Computed values

Ba₂Au₄GeSi₃ in P4̄m2 by r2SCAN => reflectance at 450 nm 44 %, reflectance at 550 nm 50 %, reflectance at 633 nm 54 %, reflectance at 650 nm 56 %
BaSbO(BO₃) in Pnma by r²SCAN shifted to the HSE06 gap => refractive index in the long-wavelength limit 1.91, electronic contribution to the dielectric constant 3.64, real part of the complex refractive index at 589 nm 1.95, optical anisotropy Δn in the long-wavelength limit 0.135, Δn(589 nm) 0.155, Abbe value 29